First-principles data

transition-state theory on r2SCAN+rVV10 predicts that the reaction Si-O + H2O → Si-OH + H-O of one molecule with one Si-O bond in amorphous SiO2 with one OH group per six Si atoms (Si36O75H6 model) (at one 1.62 Å bond picked as typical, with the attacked Si bonded to 4 O, and the leaving O to 2 Si at an angle of 142° to the bond) (remark: not checked against measurements; the glass is a bond-switching model; no tunnelling or back reaction) has a log10 of the prefactor in s⁻¹ (including the zero-point term, 25 °C) of 13.8, a log10 of the rate constant in s⁻¹ (once the molecule is beside the bond, 400 °C) of -1.3, a log10 of the rate per bond in s⁻¹ (in equilibrium with the gas at 1 bar, 400 °C) of -3.7, a log10 of the prefactor in s⁻¹ (including the zero-point term, 400 °C) of 12.7, a log10 of the rate constant in s⁻¹ (once the molecule is beside the bond, 900 °C) of 4.3 and a log10 of the rate per bond in s⁻¹ (in equilibrium with the gas at 1 bar, 900 °C) of 0.1.